Simulation summary

Calculations on a C atom (bonded to 2 H and C, and to 3 Mo of the surface; one of 2 alike) of intact adsorbed (2,4-dimethylpentadienyl)(ethylcyclopentadienyl)ruthenium on clean Mo(110) surface (adsorbed at an areal density of 0.89/nm²) with PBEsol ΔSCF on r²SCAN+rVV10 geometries (remark: its lab check passed, but had no case like this; partly dissociated, with a bond stretched by over 18%) yield a core-level C 1s binding energy (from the Fermi level, calibrated to one measured line) of 284.48 eV.